Crystal	Symmetry	System	Theory	Remark	Formation energy [eV/atom]	lab value
tetragonal ordered SrTi₀.₅Zr₀.₅O₃	P4/mmm	-	PBEsol	-	-3.3	-
tetragonal InScLi₂O₄	I4̄m2	-	PBE	doubtful: it includes the strain energy of another functional's geometry	-2.3	-
cubic RhRu₃	Pm3̄m	-	PBEsol	-	0.1	-
monoclinic NbTaScLaO₈	Cm	-	PBEsol	-	-3.2	-
triclinic Ga₇As₃PSb₃	P1	-	PBE	-	-0.3	-
HfZrO4	P21/m	-	PBE	-	-3.4	-
monoclinic ordered Sc₀.₅Ga₀.₃₇₅Al₀.₁₂₅N	Cm	-	WC	-	-1.5	-
wurtzite ZnS	P63mc	-	PBEsol	doubtful: it includes the strain energy of another functional's geometry	-0.8	ZnS (zincblende, F-43m): formation enthalpy -206 kJ/mol, or -1.068 eV/atom (298.15 K)
monoclinic GeSi₄C	Cm	-	PBE	-	0.2	-
stishovite (SiO₂)	-	-	vdW-DF-cx	doubtful: it includes the strain energy of another functional's geometry	-2.9	formation enthalpy -874.4 kJ/mol (stishovite, 298 K)
SnSiO4	Pc	-	MACE-MPA-0+D3(BJ) (machine-learned potential)	-	-2.2	-
cubic PbSn₃Te₄	Pm3̄m	-	PBE	-	-0.3	-
Cs4Au7Sn2	R-3m	-	PBE	doubtful: it includes the strain energy of another functional's geometry	-0.4	-
monoclinic Sb₄PO₄Cl	C2/m	-	PBE	-	-0.9	-
Sc6GaTe2	P-62m	-	PBEsol	-	-0.8	-
MoTa₃Se₅S₃	-	ultrathin sheet	PBE	doubtful: it includes the strain energy of another functional's geometry	-0.9	-
tetragonal ordered K₀.₈Na₀.₂Cl	I4/m	-	PBE+D3	doubtful: it includes the strain energy of another functional's geometry	-2.0	-
Rb2AgInBr6	Fm-3m	-	SCAN	doubtful: it includes the strain energy of another functional's geometry	-1.4	-
tetragonal ordered Cd₀.₅Mg₀.₃₇₅Zn₀.₁₂₅Te	I4̄m2	-	PBEsol	-	-0.5	-
Zn2SnGeN4	Pc	-	PBE+D3(BJ)	-	-0.1	-
PdSeS	P21/c	-	PET-OMAD-S (machine-learned potential)	-	-0.3	-
rhombohedral Li₉P₂N	R3̄m	-	PBEsol	-	-0.5	-
rhombohedral ordered AgBiSe₀.₅S₁.₅	R3̄m	-	PBEsol	-	-0.3	-
zincblende InP	-	-	PBEsol	-	-0.2	formation enthalpy -88.7 kJ/mol (298 K)
monoclinic ordered Nb₀.₅Ta₀.₅VO₄	Pm	-	PBEsol	doubtful: it includes the strain energy of another functional's geometry	-2.7	-
orthorhombic PtPdSiGe	Pmc2₁	-	LDA	-	-0.6	-
tetragonal Be₂CaGe₂	P4/nmm	-	SevenNet-0 (machine-learned potential)	-	-0.3	-
Zr2Se3S	P21	-	PET-MAD-S 1.6 (machine-learned potential)	-	-1.5	-
tetragonal AuPt	P4/mmm	-	PET-OMat-S (machine-learned potential)	-	0.0	-
orthorhombic PtPd₅Ge₃	Amm2	-	LDA	-	-0.5	-
monoclinic SnVS₃Se	P2₁/m	-	PBE+D3(BJ)	-	-0.6	-
Ti4Ge2Ni3Si3	C2	-	MACE-MPA-0 (machine-learned potential)	-	-0.4	-